Computed values

According to ωB97M-V//r²SCAN+rVV10, the reaction O-H* + ZnEt2 → O-ZnEt* + C2H6 (first ligand exchange) on GaN(0001), with OH on three in four of the top Ga atoms and H2O on the rest (1.05 nm² cell) (remark: r2SCAN+rVV10 missed its lab check on barriers; a higher saddle may lie on the way; other bonds change too; the polar slab has an unscreened field; the saddle covers only a later part of the step; the saddle covers only part of the step) has a reverse barrier from the adsorbed products of 0.22 eV.
At the HSE06-D3(BJ)//r²SCAN+rVV10 level, the reaction BH3(g) → BH2* + H* (dissociative adsorption) at the two atoms of one dimer (bare Si and bare Si) on clean Si(001)-2×1, with one P atom just under the site (2.36 nm² cell) (remark: r2SCAN+rVV10 missed its lab check on barriers; a higher saddle may lie on the way; its electronic state is in doubt; the saddle covers only a later part of the step; the saddle covers only part of the step) shows an E$_a$,rev of 0.05 eV.
At the rev-vdW-DF2//r²SCAN+rVV10 level, the etch step *Zn + *OH + HF(g) + HF(g) → *Zn-F + HF(g) + H2O(g) (HF turning OH into H2O, with a second HF as the proton's relay) on hydroxylated w-ZnO(0001), bridging OH 5.6 nm⁻² (1.08 nm² surface cell) (remark: not checked against measurements; a higher saddle may lie on the way; the polar slab has an unscreened field; the product is barely a minimum; the saddle covers only a later part of the step; the saddle covers only part of the step) shows a reverse barrier from the adsorbed products of 0.02 eV.
At the r2SCAN meta-GGA level, a threefold-coordinated As with a dangling bond (bonded to one Al, one Ga and one In) near the interface of Al$_2$O$_3$ on As-terminated (001) In$_{0.5}$Ga$_{0.5}$As (1.1 Å into the In0.5Ga0.5As from interface 1, the upper As-terminated (001) face of In0.5Ga0.5As against Al2O3, total charge 0, reaction: As-H + H′2 → As-H′ + HH′) (remark: one path at one site in one model; an end point may not be fully relaxed; more than one step, with one saddle converged; the path dips below its end; not checked against measurements) shows an E$_a$,rev of 0.72 eV.
At the RPBE//r²SCAN+rVV10 level, the reaction Si-H* + MnCp2 → Si-Mn(C5H5)* + CpH (ligand exchange on a hydrogen-ended surface) on Si(100)-(2×1):H, one H per surface dimer atom (1.18 nm² surface cell) (remark: not checked against measurements; a higher saddle may lie on the way; a spin crossing wasn't calculated; its electronic state is in doubt; the path was followed in a higher electronic state; the saddle covers only a later part of the step; the saddle covers only part of the step) shows a reverse barrier from the adsorbed products of 1.12 eV.
At the ωB97M-V//r²SCAN+rVV10 level, the reaction O-H* + Ta(NMe2)5 → O-Ta(NMe2)4* + HNMe2 (first ligand exchange) on β-Ga$_2$O$_3$(010), hydroxylated, terminal OH 5.8 nm⁻², bridging OH 5.8 nm⁻² (1.37 nm² surface cell) (remark: r2SCAN+rVV10 missed its lab check on barriers; other bonds change too) shows a reverse barrier from the adsorbed products of 0.71 eV.
According to rev-vdW-DF2//r²SCAN+rVV10, the etch step (*O)3SiCl + HF(g) + H2O(g) → (*O)2SiClF + *OH + H2O(g) (HF breaking the Si-O back bond, with H2O as the proton's relay) on α-cristobalite SiO$_2$(101) surface with a coverage of 4.9 Cl/nm² (1.63 nm² surface cell) (remark: r2SCAN+rVV10 missed its lab check on barriers; the product is barely a minimum) has a reverse barrier from the adsorbed products of -0.02 eV.
At the r2SCAN meta-GGA level, a near-interfacial O vacancy in the Al$_2$O$_3$/InAs(001) heterostructure (In-terminated substrate) (0.4 Å into the amorphous Al2O3 from interface 1, the upper cation-terminated (001) face of InAs against Al2O3, total charge 0, reaction: the O vacancy + H2 → 2 H on its cations) (remark: one path at one site in one model; the H2 is bound to the site; an end point may not be fully relaxed; may include a change elsewhere in the stack; not checked against measurements) shows an E$_a$,rev of 0.91 eV.
At the RPBE level, a regular Zn-O bond near the interface of amorphous Al2O3 on ZnO(11-20) (0.1 Å into the ZnO from interface 1, total charge 0, reaction: Zn-O + H2 → Zn-H + H-O) (remark: one path at one site in one model; not checked against measurements) shows an E$_a$,rev of 0.44 eV.
At the RPBE//r²SCAN+rVV10 level, the reaction GeCl3* + H* → GeCl2* + HCl(g) (elimination from an adsorbed fragment; the group's Cl leaves with the other site's H) at neighbouring atoms of two dimers in one row (Ge-GeCl3 and Ge-H) on otherwise hydrogen-terminated Si(001)-2×1 surface (2.36 nm² supercell) (remark: not checked against measurements; its electronic state is in doubt; the path's product lies well above the lowest) shows a reverse barrier from the adsorbed products of -0.07 eV.
According to r2SCAN meta-GGA, a Si dangling bond (backed by three Si, a centre of the Pb family) near the interface of SiO$_2$ on strained Si$_{0.75}$Ge$_{0.25}$(110), lattice-matched in-plane to Si (0.7 Å into the Si0.75Ge0.25 from interface 2, total charge 0, reaction: Si• + H2O → Si-OH + H) (remark: one path at one site in one model; the bonds that change differ from those named; the released atom ends up bonded, not free; the products have a lower arrangement; not checked against measurements) has an E$_a$,rev of 0.63 eV.
At the HSE06 hybrid DFT level, a Si3≡Si• dangling bond near the SiO$_2$/Si(001) interface (0.7 Å into the Si from interface 2, total charge 0, reaction: Si-H → bare Si + H in a nearby bond) (remark: one path at one site in one model; the products have a lower arrangement; this method missed its lab check) shows an E$_a$,rev of 0.31 eV and an energy difference between final and initial states, E$_f$ − E$_i$ of 2.01 eV.
At the RPBE//r²SCAN+rVV10 level, the ligand transfer Cl* + Al(CH3)3 → CH3* + AlCl(CH3)2, which hands CH3 to a top Zn atom (originally bonded to 4 Cl) on δ-ZnCl2(100) (1.82 nm² cell) (remark: r2SCAN+rVV10 missed its lab check on barriers) shows a reverse barrier from the adsorbed products of 0.06 eV.
According to r²SCAN+rVV10, the etch step Br2(g) → Br (on 1 O) + Br (on 2 Zr), with the surface's O-Zr and Zr-O formed, and O-Zr and Zr-O parted (Br2 breaking its Br-Br bond) on clean monoclinic ZrO$_2$(001) surface (1.07 nm² surface cell) (remark: not checked against measurements; a higher saddle may lie on the way; the saddle covers only a later part of the step; the saddle covers only part of the step; the saddle may be that of another motion; the surface is metastable, as it has a lower form) has a reverse reaction barrier of 0.21 eV.